Fe2Ir (C2/m), (110) surface, 7.9 Å film; PBEsol+DMFT; maximum long-time d-shell magnetic moment in the paramagnetic phase: 2.799 Bohr magnetons; highest instantaneous on-site magnetic moment of the d electrons: 2.954 Bohr magnetons
(11-20)-oriented Au1 Fe1 O6 Sr2 surface (R-3, no. 148), film 8.4 angstroms in thickness; PBEsol+DMFT (remark: not the ground state); maximum long-time d-shell magnetic moment in the paramagnetic phase: 3.106 Bohr magnetons; highest instantaneous on-site magnetic moment of the d electrons: 3.352 Bohr magnetons
Nb1 P2 Si2 W1 (P4mm, no. 99); PBEsol+DMFT; maximum long-time d-shell magnetic moment in the paramagnetic phase: 0.000 Bohr magnetons; highest instantaneous on-site magnetic moment of the d electrons: 1.697 Bohr magnetons; quasi-particle mass in units of the bare band mass: 1.014
Ni2 O6 Sb1 Sc1 (R3, no. 146), Zn_Ni defect (site 2 of 2), 1 out of 8; PBEsol+DMFT; maximum long-time d-shell magnetic moment in the paramagnetic phase: 1.885 Bohr magnetons; highest instantaneous on-site magnetic moment of the d electrons: 1.920 Bohr magnetons
Ca1 N1 Ni1 P1, film with its surfaces parallel to the (100) planes, ~7 Å thick, indexed on the ordered crystal's axes; PBEsol+DMFT; maximum long-time d-shell magnetic moment in the paramagnetic phase: 0.024 Bohr magnetons; highest instantaneous on-site magnetic moment of the d electrons: 0.769 Bohr magnetons; quasi-particle mass in units of the bare band mass: 1.026
Ag3 O8 Pd1 Sc3 (C2/m, no. 12), Cd_Ag defect (site 2 of 2), 1 out of 6; PBEsol+DMFT; maximum long-time d-shell magnetic moment in the paramagnetic phase: 0.387 Bohr magnetons; highest instantaneous on-site magnetic moment of the d electrons: 1.143 Bohr magnetons
(100)-oriented Co1 Ni4 Pt2 surface (C2/m, no. 12), film 8.4 angstroms in thickness; PBEsol+DMFT; maximum long-time d-shell magnetic moment in the paramagnetic phase: 1.667 Bohr magnetons; highest instantaneous on-site magnetic moment of the d electrons: 1.930 Bohr magnetons; quasi-particle mass in units of the bare band mass: 3.642
(100)-oriented Cr1 Hf2 Si2 surface (P4/mbm, no. 127), film 9.6 angstroms in thickness; PBEsol+DMFT; maximum long-time d-shell magnetic moment in the paramagnetic phase: 2.855 Bohr magnetons; highest instantaneous on-site magnetic moment of the d electrons: 3.286 Bohr magnetons